Crystal, Symmetry, Theory, HSE06 electron DOS mass [mₑ]
cubic SnPtSe, "P2₁3, #198", "HSE06 with spin-orbit coupling where it matters, at 300 K", 2.57